With r2SCAN, we obtain for an O atom (bonded to 1 In and 2 Ga; 2.65 Å from the defect) at an O vacancy holding one H (charge +1; as H on metal; the missing O was bonded to 2 In, 1 Ga and 1 Zn; nearest metals Ga at 2.0 Å, In at 2.0 Å, In at 2.5 Å, Zn at 2.8 Å and Zn at 3.5 Å) in amorphous InGaZnO4 of low density (4.75 g/cm³) (remark: not checked against measurements; a learned potential made the glass; without the cell's charged background, about 0.2 eV higher per unit of positive charge; with the core hole its sign may differ) an O 1s binding energy shift in the initial-state approximation, relative to the O mean in the pristine film of 0.14 eV and a defect-induced initial-state shift in the O 1s binding energy of the same atom of 0.02 eV.